Calculated properties

Calculations on Sr6ZnTc2O12 (#12) with DFT (r2SCAN) yield an electron effective mass mn* (density of states) of 3.6 m_0, a 300 K effective density of conduction-band states NC of 1.7e+20 cm^-3, a CB1–CB2 separation within the CBM spin channel of 0.04 eV, an effective mass (holes) of 7.0 m_0, a hole density-of-states effective mass of 7.7 m_0 and an effective valence band density of states (300 K) of 5.4e+20 cm^-3.